Simulation summary

We ran LDA on the neutral v$_\text{O}$ defect in β-manganese dioxide (supercell of 24 atoms) and found that its DOS near E$_F$ (about ±0.4 eV) is 0.321 states/eV per atom, its spin polarization P close to the Fermi level is -5.52 %, its M$_{tot}$ per cell is 0.109 Bohr magnetons and its largest local magnetic moment (spin contribution) is 3.244 Bohr magnetons.

When Nb3CN2 (space group Amm2) is calculated with PBEsol (remark: doubtful: the average over energy may be far from the value at the Fermi level itself, and can even change the other way), the DOS near E$_F$ (about ±0.4 eV) is 0.413 states/eV per atom.

When Al substituting for Sn in delta-AuSn (space group P63/mmc) (1 in 16) is calculated with LAK (remark: doubtful), the DOS near E$_F$ (about ±0.4 eV) is 0.267 states/eV per atom.

When AuCu2AsSeS3 (space group Cm) is calculated with LDA, the DOS near E$_F$ (about ±0.4 eV) is 0.513 states/eV per atom.

When the neutral v$_\text{Pd}$ defect in hexagonal PdZn$_3$ (space group P$\bar{6}$m2) (supercell of 36 atoms) is calculated with LDA, the DOS near E$_F$ (about ±0.4 eV) is 0.357 states/eV per atom.

We ran PBEsol on the Sr$_\text{K}$ defect in tetragonal KBi$_2$ (space group I4$_1$/amd) (+3.6% biaxial strain in the (001) plane, 1/8 doping) (remark: doubtful) and found that its DOS near E$_F$ (about ±0.4 eV) is 0.471 states/eV per atom.

When the N$_\text{O}$ defect (site 2 of 4) in orthorhombic YBa$_2$Cu$_3$O$_7$ (space group Pmmm) (N doping level: 7.14%) is calculated with r²SCAN (remark: doubtful: the average over energy may be far from the value at the Fermi level itself, and can even change the other way), the DOS near E$_F$ (about ±0.4 eV) is 0.340 states/eV per atom.

We ran PBE on the Pd$_\text{Pt}$ defect in tetragonal Pt$_2$Ru$_3$ (space group I4/mmm) (-0.8% equibiaxial strain parallel to (001), Pd doping level 25%) and found that its DOS near E$_F$ (about ±0.4 eV) is 1.130 states/eV per atom.

When the neutral v$_\text{Y}$ defect in cubic yttrium hexaboride (space group Pm$\bar{3}$m) (supercell of 28 atoms) is calculated with r²SCAN, the DOS near E$_F$ (about ±0.4 eV) is 0.055 states/eV per atom.

We ran PBE on rhombohedral Pd$_6$Te$_5$Se (space group R32) and found that its DOS near E$_F$ (about ±0.4 eV) is 0.530 states/eV per atom.

We ran WC on the Br$_\text{S}$ defect (4-fold site) in covellite copper(II) sulfide (space group P6$_3$/mmc) (Br doping level: 16.7%) (remark: doubtful) and found that its DOS near E$_F$ (about ±0.4 eV) is 0.568 states/eV per atom.

When Pt3NiSi4 (space group Pm) is calculated with PBE, the DOS near E$_F$ (about ±0.4 eV) is 0.278 states/eV per atom.